First-principles data

Within DFT-PBE, neutral S_Pb in B1 lead sulfide (32-atom cell) is found to have a mean radial displacement of the defect's first coordination shell (positive outward) of 0.034 angstrom and a largest atomic shift in the host crystal of 0.291 angstrom. Within PBE+D3(BJ), As_Te (6-fold site) in Sb2STe2 (R3m, no. 160) (1 in 14) is found to have a ΔE_sub of 0.79 eV.